DFT results

- rhombohedral ordered Ga0.5Al0.5P in R3m: PBEsol+D3(BJ) atomic volume 20.1 Å3/atom